First-principles data

Within r2SCAN, a B1 La2 Pd6(0001) slab (No. 164) (15.9 Å film) is found to have an E_vac − EF of 3.8 eV.